With DFT-HSE06, we obtain for Y5RhPd4(110) in P4/mmm, no. 123 (7.3 Å slab) a workfunction of 3.33 eV.
With DFT-PBEsol, we obtain for a Ca substitutional on Pd (CaPd) in TaPd in P4/nmm, no. 129 (1 out of 16) a density of electronic states g(E) within roughly 0.4 eV on either side of the Fermi level of 0.734 states/eV per atom.